DFT results

With DFT (PBEsol), we obtain for Rh4Ga3Ge [R3] (on the lattice of Co4Ga3Ge) an average nearest-neighbor distance ⟨dNN⟩ of 2.400 Å and an average nearest-neighbor distance at the 13-coordinate Rh site of 2.619 Å.
Calculations on monoclinic Y2WMoSi2C [Cm] with DFT-LDA yield a near-Fermi-level density of states (DOS, window half-width ≈ 0.2 eV) of 0.276 states/eV per atom.